| Formula | Symmetry | System | Functional | Result |
|---|---|---|---|---|
| AsTe | Fm-3m | -1% biaxial strain in the (001) plane | PBEsol | electronic density of states near the Fermi level (within about 0.2 eV) 0.510 states/eV per atom; average band velocity magnitude at E_F 15.16 10⁵ m/s; strain energy E_s 2.665 meV atom⁻¹; average in-plane normal stress (+ tensile, − compressive) -1.689 GPa |
| KPrH2 | P-3m1 | at 1.5 GPa | rev-vdW-DF2+U | electronic density of states near the Fermi level (within about 0.2 eV) 0.248 states/eV per atom; average band velocity magnitude at E_F 3.035 10⁵ m/s; degree of spin polarisation around E_F 4.08 %; highest spin moment of any atom 1.934 μB |